Calculated properties

1. amorphous oxide with a metal composition of In:Ga:Zn = 1:4:1, Ga atom (with a share of the trapped electrons; neighbours O at 1.96, 2.05, 2.05 and 2.16 Å; nearest metal Ga at 2.88 Å; 1.78 Å from the defect) at an O vacancy (charge 0; the missing O was bonded to 1 In and 2 Ga; nearest metals Ga at 1.8 Å, In at 1.8 Å, Ga at 2.6 Å, Ga at 3.3 Å and Ga at 3.3 Å): LAK ΔSCF on r2SCAN geometries (remark: not checked against measurements; a learned potential made the glass) Ga 2p XPS binding energy shift vs. the mean over Ga atoms in the defect-free film -0.36 eV
2. amorphous gallium zinc oxide with an atomic Ga:Zn ratio of 5:1, Ga atom (with a share of the trapped electrons; neighbours O at 1.86, 1.89 and 1.96 Å; nearest metal Ga at 2.49 Å; 1.52 Å from the defect) at an O vacancy (charge 0; the missing O was bonded to 3 Ga; nearest metals Ga at 1.5 Å, Ga at 1.7 Å, Ga at 2.4 Å, Ga at 3.1 Å and Ga at 3.4 Å): r2SCAN ΔSCF (remark: not checked against measurements; a learned potential made the glass) Ga 2p XPS binding energy shift vs. the mean over Ga atoms in the defect-free film -0.36 eV
3. amorphous-phase Ga₂O₃, Ga atom (neighbours O at 1.83, 1.86 and 1.87 Å; H at 1.55 Å; nearest metal Ga at 3.04 Å; 1.55 Å from the defect) at an O vacancy with one H 2.9 Å away (charge -1; as H on metal; the missing O was bonded to 3 Ga; the metals nearest to the vacant site are Ga at 1.3 Å, Ga at 1.6 Å, Ga at 2.6 Å, Ga at 3.5 Å and Ga at 3.5 Å): LAK ΔSCF on r2SCAN geometries (remark: not checked against measurements; a learned potential made the glass; metals trap two of the electrons; without the cell's charged background, about 0.2 eV higher per unit of positive charge) Ga 2p XPS binding energy shift vs. the mean over Ga atoms in the defect-free film -0.07 eV
4. amorphous InGaZnO₄ capped with amorphous HfO₂, Ga atom (bonded to 4 O at 1.93 to 2.12 Å; 1.5 Å from the defect's centre; 1.8 Å into the amorphous InGaZnO4 from the interface) at an O vacancy (charge 0; 0.9 Å into the amorphous InGaZnO4 from the interface) in a stack: PBEsol ΔSCF on HSE06 geometries (remark: atoms' shifts narrowly missed their lab check; one small model of the interface) Ga 2p CLS vs. mean BE inside defect-free a-InGaZnO₄ -0.50 eV, initial-state contribution to the Ga 2p core-level shift relative to the mean line position inside defect-free amorphous InGaZnO₄ 0.22 eV, Ga 2p binding energy shift arising from final-state effects, relative to the average line inside the amorphous InGaZnO₄ in the absence of the defect -0.72 eV
5. zinc-blende GaAs (F-43m), Sn on Ga's site next to a vacancy of As, charge +2, atom: Ga with 3 As at 2.40 Å, 2.9 Å from the defect: PBEsol ΔSCF on r2SCAN geometries (remark: such values missed their lab check, which had only other elements; one k-point can split like atoms by about 0.3 eV; less sure, as charge may have moved towards the hole) Ga 2p XPS chemical shift relative to the defect-free host 0.81 eV
6. amorphous InGaZnO₄ capped with amorphous Al₂O₃, Ga atom (bonded to 3 O at 1.77 to 1.86 Å and 1 N at 2.10 Å; bonded to the added N; 4.2 Å into the amorphous InGaZnO4 from the interface) at an O vacancy with added N (charge +5; 3.5 Å into the amorphous InGaZnO4 from the interface) in a stack: r2SCAN ΔSCF on HSE06 geometries (remark: atoms' shifts narrowly missed their lab check; one small model of the interface; includes a wider rearrangement of the stack; an unsure alignment; atoms move off their sites; the defect has rebonded away from its first site; a final state kept from drawing electrons into an empty level) Ga 2p CLS vs. mean BE inside defect-free a-InGaZnO₄ 1.20 eV
7. amorphous indium gallium oxide with an atomic In:Ga ratio of 1:1, Ga atom (with a share of the trapped electrons; neighbours O at 1.83, 1.85 and 1.94 Å; nearest metal In at 2.57 Å; 1.59 Å from the defect) at an O vacancy (charge 0; the missing O was bonded to 1 In and 2 Ga; nearest metals In at 1.3 Å, Ga at 1.6 Å, In at 3.5 Å, Ga at 3.5 Å and Ga at 3.5 Å): LAK ΔSCF on r2SCAN geometries (remark: not checked against measurements; a learned potential made the glass; includes a lasting rearrangement of the glass) Ga 2p XPS binding energy shift vs. the mean over Ga atoms in the defect-free film -0.35 eV
8. amorphous indium gallium oxide with an atomic In:Ga ratio of 3:1, nearest metal to an H on metal at an O vacancy holding two H (charge 0): LAK ΔSCF on r2SCAN geometries (remark: not checked against measurements; a learned potential made the glass) Ga 2p BE shift vs. the defect-free film's Ga mean (average of 9 Ga sites) -0.15 eV, lowest shift in Ga 2p core-electron binding energy (ΔCEBE) among 9 gallium sites, measured from the gallium mean in the defect-free film -0.73 eV, ΔBE(Ga 2p) relative to the Ga mean in the defect-free film (max of 9 Ga sites) 0.15 eV, dispersion (1 s.d.) of gallium 2p core-level shifts among the 9 such sites occupied by gallium 0.28 eV, Ga 2p core-level binding energy shift relative to the Ga average in the defect-free film, averaged over the 6 sites bonded to 3 O and 1 H -0.22 eV, Ga 2p core-level binding energy shift relative to the Ga average in the defect-free film, averaged over the 3 sites bonded to 4 O and 1 H -0.02 eV
9. amorphous indium gallium oxide with an atomic In:Ga ratio of 1:2, Ga atom (with a share of the trapped electrons; neighbours O at 1.85, 1.93 and 2.02 Å; nearest metal Ga at 2.47 Å; 1.75 Å from the defect) at an O vacancy holding one H (charge -1; as H on metal; the missing O was bonded to 2 Ga; nearest metals Ga at 1.4 Å, Ga at 1.7 Å, Ga at 2.6 Å, In at 2.9 Å and In at 3.5 Å): r2SCAN ΔSCF (remark: not checked against measurements; a learned potential made the glass; metals trap two of the electrons, and in HSE06 such forms are almost never as stable as charge +1; without the cell's charged background, about 0.2 eV higher per unit of positive charge) Ga 2p XPS binding energy shift vs. the mean over Ga atoms in the defect-free film -0.52 eV
10. amorphous gallium zinc oxide with an atomic Ga:Zn ratio of 1:1, Ga atom (with a share of the trapped electrons; neighbours O at 1.86, 1.90 and 1.98 Å; nearest metal Zn at 2.44 Å; 3.14 Å from the defect) at an O vacancy holding one H (charge -1; as H on metal; the missing O was bonded to 2 Ga and 1 Zn; nearest metals Zn at 1.7 Å, Ga at 1.9 Å, Zn at 2.5 Å, Zn at 3.0 Å and Ga at 3.1 Å): r2SCAN ΔSCF (remark: not checked against measurements; a learned potential made the glass; metals trap two of the electrons; includes a lasting rearrangement of the glass; without the cell's charged background, about 0.2 eV higher per unit of positive charge) Ga 2p XPS binding energy shift vs. the mean over Ga atoms in the defect-free film -0.63 eV
11. amorphous gallium zinc oxide with an atomic Ga:Zn ratio of 1:5, Ga atom (with a share of the trapped electrons; neighbours O at 1.84, 1.86 and 1.95 Å; nearest metal Ga at 2.41 Å; 2.73 Å from the defect) at interstitial H (charge -1; as a hydroxyl; nearest metals Ga at 2.3 Å, Zn at 2.6 Å, Zn at 2.7 Å, Ga at 2.7 Å and Ga at 3.4 Å): LAK ΔSCF on r2SCAN geometries (remark: not checked against measurements; a learned potential made the glass; metals trap two of the electrons, and in HSE06 such forms are almost never as stable as charge +1; without the cell's charged background, about 0.2 eV higher per unit of positive charge) Ga 2p XPS binding energy shift vs. the mean over Ga atoms in the defect-free film -0.72 eV
12. pseudomorphic Al₀.₂₅Ga₀.₇₅N layer on a GaN(0001) substrate, Ga atom (bonded to 3 N at 1.94 Å; 2.0 Å from the defect's centre; 1.0 Å into the Al0.25Ga0.75N from the interface at the N face (000-1) of GaN) at an N vacancy (charge +1; 1.6 Å into the Al0.25Ga0.75N from the interface at the N face (000-1) of GaN) in a stack: r2SCAN ΔSCF on HSE06 geometries (remark: atoms' shifts narrowly missed their lab check; one small model of the interface; the alloy is an ordered stand-in; includes this model's interface dipole) Ga 2p core-level shift relative to the mean binding energy inside defect-free GaN 0.53 eV
13. amorphous InGaZnO4 of low density (4.75 g/cm³), metal with a share of the trapped electrons at interstitial H (charge -1; with two electrons trapped on metals): r2SCAN ΔSCF (remark: not checked against measurements; a learned potential made the glass; without the cell's charged background, about 0.2 eV higher per unit of positive charge; some sites may ionize in a larger cell; some sites aren't minima in HSE06; most sites include a lasting rearrangement of the glass; most sites are probably less stable than at charge +1) Ga 2p BE shift vs. the defect-free film's Ga mean (average of 6 Ga sites) -0.76 eV, lowest shift in Ga 2p core-electron binding energy (ΔCEBE) among 6 gallium sites, measured from the gallium mean in the defect-free film -1.06 eV, ΔBE(Ga 2p) relative to the Ga mean in the defect-free film (max of 6 Ga sites) -0.52 eV
14. amorphous indium gallium oxide with an atomic In:Ga ratio of 1:5, Ga atom (with a share of the trapped electrons; neighbours O at 1.88, 1.89 and 1.96 Å; nearest metal Ga at 2.41 Å; 2.7 Å from the defect) at interstitial H (charge -1; as a hydroxyl; nearest metals Ga at 2.3 Å, Ga at 2.5 Å, Ga at 2.6 Å, Ga at 2.7 Å and Ga at 2.7 Å): HSE06 ΔSCF on r2SCAN geometries (remark: not checked against measurements; a learned potential made the glass; metals trap two of the electrons, and in HSE06 such forms are almost never as stable as charge +1; includes a lasting rearrangement of the glass; without the cell's charged background, about 0.2 eV higher per unit of positive charge) Ga 2p XPS binding energy shift vs. the mean over Ga atoms in the defect-free film -0.80 eV
15. 4H-silicon carbide, P–Ga defect pair (P_Si–Ga_Si), 4H polytype, charge 0, on the Si site with 4 C at 1.89 to 1.90 Å and the Si site with 4 C at 1.88 to 1.89 Å, atom: Ga with 4 C at 1.99 to 2.03 Å, part of the defect: PBEsol ΔSCF on r2SCAN geometries (remark: such values missed their lab check, which had only other elements) ΔEB(Ga 2p) relative to Ga_Si (q = -1) 0.46 eV
16. amorphous gallium zinc oxide with an atomic Ga:Zn ratio of 1:2, Ga atom (neighbours O at 1.82, 1.88 and 1.88 Å; H at 1.59 Å; nearest metal Zn at 2.82 Å; 1.59 Å from the defect) at interstitial H (charge -1; as H on metal; nearest metals Ga at 1.6 Å, Zn at 1.7 Å, Zn at 2.8 Å, Ga at 3.1 Å and Zn at 3.4 Å): HSE06 ΔSCF on r2SCAN geometries (remark: not checked against measurements; a learned potential made the glass; usually not the lowest form at this charge; includes a lasting rearrangement of the glass; without the cell's charged background, about 0.2 eV higher per unit of positive charge) Ga 2p XPS binding energy shift vs. the mean over Ga atoms in the defect-free film -0.01 eV